CuAu-I ordered InGaAs2 in P-4m2, Zn migration by the interstitial mechanism, an ordered alloy, path: the lowest for long-range travel within one plane, charge +2 / r2SCAN meta-GGA (remark: a rival form or path lies close; not checked against measurements) / migration barrier at a hydrostatic volumetric strain of -1.5% 0.702 eV / migration barrier at a hydrostatic volumetric strain of +1.5% 0.749 eV / diffusion barrier at -2% equibiaxial strain in the (001) plane 0.676 eV / diffusion barrier at +2% equibiaxial strain in the (001) plane 0.743 eV / activation energy for migration in the most favorable orientation, uniaxially stressed to -1% strain along [100] in tetragonal-cell indexing 0.713 eV / activation energy for migration in the most favorable orientation, uniaxially stressed to +1% strain along [100] in tetragonal-cell indexing 0.731 eV
wurtzite GaN, C<sub>i</sub> / HSE06 hybrid DFT (remark: a lower state may be missing; this method missed its lab check) / highest stable defect charge state 4 e / q<sub>min</sub> (lowest stable charge state) -1 e